Calculated properties

Compound & Space group & Case & Method & Remark & Result \\
\hline
tetragonal vanadium(III) oxyfluoride (VOF) & P4₁2₁2, No. 92 & (100)-oriented surface, 9.2 Å film & HISS & - & total magnetic moment per atom 0.67 μB/atom \\
tetragonal Ga₄MoVZr & I-4m2, No. 119 & - & PBEsol & - & bulk modulus 156 GPa \\
tetragonal Ag₄Ba₂GaZn₃ & P-4m2, No. 115 & point defect Vac_{Ag}⁰ (site 2 of 3), 30-atom cell, from the pure elements & PET-OMAD-S (machine-learned potential) & - & defect formation energy 0.60 eV \\
rhombohedral Cu₄MgSc₂Y & R-3m, No. 166 & point defect Y_{Mg}⁰, 32-atom cell & r2SCAN & - & mean density of states in a window of roughly ±0.4 eV centred on EF 0.634 states/eV per atom \\
tetragonal MoNi₂Ti₃ & P4/mmm, No. 123 & - & PBEsol & - & mean density of states in a window of roughly ±0.2 eV centred on EF 1.147 states/eV per atom; isotropic shear modulus μ (Hill approximation) 49.34 GPa; isotropic Young's modulus in the Voigt–Reuss–Hill (VRH) scheme 135.1 GPa; C11 244.2 GPa; C12 163.6 GPa; C13 119.3 GPa \\
tetragonal NbP₂Si₂Ta & P4mm, No. 99 & - & PBEsol & - & volume 14.8 Å³/atom \\
monoclinic CuSe₂Y & P2₁/c, No. 14 & point defect La_{Y}, 1 in 8 & vdW-DF-C09 & doubtful: it includes the strain energy of another functional's geometry & energy of substitution -0.14 eV \\
LiNbO2 & P63/mmc & Au substituting for Nb, 1 in 8 & r2SCAN & - & unit-cell parameter a 2.936 angstrom; cell parameter along the c axis 10.42 angstrom; mean dopant–neighbour distance over the 6 closest atoms 2.340 angstrom; volume change per atom 2.422 % \\
monoclinic Mo₂S₃Se₅V₂ & Pm, No. 6 & point defect Ta_{V} (site 2 of 2), 1 in 4 & r2SCAN+D3(BJ)-ATM & - & mean density of states in a window of roughly ±0.4 eV centred on EF 0.493 states/eV per atom \\
triclinic GeSc₂Te₄(001) & P-1, No. 2 & 12.8 Å film & r2SCAN & - & surface formation energy 0.84 J/m² \\
orthorhombic ordered In₀.₅Al₀.₅N & Pmn2₁, No. 31 & point defect Vac_{In}⁰ (site 2 of 2), 32-atom cell & r2SCAN & - & net spin magnetization integrated over the cell 3 μ_B; largest atomic spin magnetic moment 0.576 μ_B \\
tetragonal Cu₂MnPt & P4/mmm, No. 123 & - & PBEsol & - & unit-cell parameter a 3.732 angstrom; cell parameter along the c axis 3.694 angstrom \\